Simulation summary

| compound | space group | method | remark | heat of formation [eV per atom] |
|---|---|---|---|---|
| Sr8RuPt3 | Pm-3m | MACE-MPA-0 (machine-learned potential) | - | -0.39 |
| Al4CdRu3 | Pmmm | TM | doubtful: it includes the strain energy of another functional's geometry | -0.46 |
| ordered HgSe0.75Te0.25 | Amm2 | LDA | - | -0.17 |
| In4PNSb2 | Amm2 | HSE06 | - | 0.07 |
| SnCdNa2S4 | I-4 | r2SCAN+D3(BJ)-ATM | - | -1.01 |
| La2Ir2Au | Immm | PET-OMat-S (machine-learned potential) | - | -0.72 |
| ordered Ca0.8Ba0.2Te | I4/mmm | PET-OMAD-S (machine-learned potential) | - | -1.63 |
| Ti2WNbC4 | R3m | HSE06 | - | -0.66 |